| Formula | Space group | Case | Method | Remark | ¹⁷⁷Hf HFC principal value A$_{ii}$ (lowest in magnitude) [MHz] | ¹⁷⁷Hf A-tensor eigenvalue of intermediate magnitude [MHz] | Principal component of A(¹⁷⁷Hf) with the largest absolute value [MHz] |
|---|---|---|---|---|---|---|---|
| hafnium(IV) oxide (HfO$_2$) | Pca2$_1$, No. 29 | defect pair of the O vacancy and Zr incorporated on the Hf sublattice ($\mathrm{V_{O}}$–$\mathrm{Zr_{Hf}}$), charge +1, spin 1/2, on the O site with 3 Hf at a mean 2.10 Å, about C1 symmetry, nucleus: Hf with 7 O at 2.04 to 2.26 Å, 6.43 Å from the atom with the most spin | HSE06 hybrid DFT | the electron may be partly the host's own; the isotropic part lacks core polarization | 14.4 | 14.9 | 16.3 |